Calculated properties

ThCr2Si2-type Co$_2$LaSi$_2$ [I4/mmm] by LDA => N(E) within ~0.4 eV of E$_F$ 0.788 states/eV per atom
NbW3S3Se5 [P3m1] by GFN1-xTB (tight binding) (remark: doubtful: it relaxed to a cell whose proportions differ from the given one's by over 8%) => N(E) within ~0.4 eV of E$_F$ 0.381 states/eV per atom
FeTiN [P4/nmm], parallel spin alignment by r2SCAN => N(E) within ~0.4 eV of E$_F$ 0.443 states/eV per atom, spin polarization P close to the Fermi level -22.65 %, largest on-site spin moment 2.655 μ_B
Ta2TiSiC4 [P3m1], P3m1 order with 10% unlike pairs by PBEsol (remark: doubtful: the average over energy may be far from the value at the Fermi level itself, and can even change the other way) => N(E) within ~0.4 eV of E$_F$ 0.317 states/eV per atom
Ge$_3$Bi$_2$Te$_6$ [R3m], pressurized to 4 GPa by LDA => N(E) within ~0.4 eV of E$_F$ 0.263 states/eV per atom
Ta2Nb2MoP5 [P-6m2], -2.25% uniaxial strain along [11-20], other dimensions held by r2SCAN => N(E) within ~0.4 eV of E$_F$ 0.279 states/eV per atom, E$_{strained}$ − E$_{unstrained}$ 8.175 meV/atom, uniaxial stress σ (positive in tension) -7.454 GPa
PbCd$_2$O$_4$ [Pbam] by PBEsol => N(E) within ~0.4 eV of E$_F$ 0.322 states/eV per atom, G$_{VRH}$ 38.96 GPa, VRH Young's modulus 106.4 GPa, ν (Hill average) 0.365, v$_L$ (polycrystal) 4.575 km s⁻¹, S-wave velocity of the polycrystalline material 2.110 km s⁻¹
SnAuSb [P-43m] by HSE06 (remark: doubtful) => N(E) within ~0.4 eV of E$_F$ 0.368 states/eV per atom
HgAg$_2$Yb$_3$Ge$_3$ [Ima2] by HSE06 => N(E) within ~0.4 eV of E$_F$ 0.547 states/eV per atom
InSn$_2$AgTe$_4$ [Imma], Imma configuration, 62% heteroatomic pairs by LDA => N(E) within ~0.4 eV of E$_F$ 0.444 states/eV per atom
MoNbC$_2$ [P-6m2] by PBEsol => N(E) within ~0.4 eV of E$_F$ 0.512 states/eV per atom, ΔE relative to the P-62m configuration -10.58 meV/atom
Li2MgNi3H9 [P-3m1], -1.5% biaxial strain in the (0001) plane by r2SCAN => N(E) within ~0.4 eV of E$_F$ 0.130 states/eV per atom, E$_{strained}$ − E$_{unstrained}$ 1.801 meV/atom, average of the two in-plane principal stresses (tension taken as positive) -2.762 GPa
MoAl [I4$_1$/amd] by r2SCAN+SOC => N(E) within ~0.4 eV of E$_F$ 0.325 states/eV per atom, ΔE relative to C2/m -69.98 meV/atom
Fe$_3$B [Pnma], uniaxial [001] strain of +0.5% by PBEsol => N(E) within ~0.4 eV of E$_F$ 1.014 states/eV per atom, spin polarization P close to the Fermi level 9.99 %, largest on-site spin moment 2.071 μ_B, E$_{strained}$ − E$_{unstrained}$ 0.213 meV/atom, uniaxial stress σ (positive in tension) 1.404 GPa
Au$_5$Ag$_3$Ti$_4$ [Imm2] by r2SCAN => N(E) within ~0.4 eV of E$_F$ 0.409 states/eV per atom
Si$_2$BiO$_3$ [Cmcm] by r2SCAN+rVV10 => N(E) within ~0.4 eV of E$_F$ 0.236 states/eV per atom
Ni$_3$CoPd$_2$Ir$_2$Si$_4$ [Pmm2] by r2SCAN => N(E) within ~0.4 eV of E$_F$ 0.506 states/eV per atom, ΔE relative to the Fmm2 configuration 3.504 meV/atom
InSb$_3$Al$_4$N$_8$ [R3m] by mTASK => N(E) within ~0.4 eV of E$_F$ 0.216 states/eV per atom
RhPdIn2 [P4/mmm], P4/mmm order with 33% unlike pairs by PBEsol (remark: doubtful) => N(E) within ~0.4 eV of E$_F$ 0.447 states/eV per atom, ΔE relative to the Fm-3m configuration -19.37 meV/atom
Ta3VC2P2 [P-3m1] by r2SCAN+SOC => N(E) within ~0.4 eV of E$_F$ 0.358 states/eV per atom
TiZrHf$_6$N$_2$ [P4/mmm], P4/mmm configuration, 67% heteroatomic pairs by HSE06 => N(E) within ~0.4 eV of E$_F$ 0.705 states/eV per atom
BiCu$_4$Ca$_2$Ba$_2$Sb$_3$ [Cm] by PBEsol => N(E) within ~0.4 eV of E$_F$ 0.177 states/eV per atom
TaZr$_2$HfSe$_8$ [P2/m], uniaxial [100] strain of +2.4% by r2SCAN+rVV10 => N(E) within ~0.4 eV of E$_F$ 0.311 states/eV per atom
In3B3N4P2 [Amm2], at 5 GPa by SCAN+rVV10 (remark: doubtful) => N(E) within ~0.4 eV of E$_F$ 0.188 states/eV per atom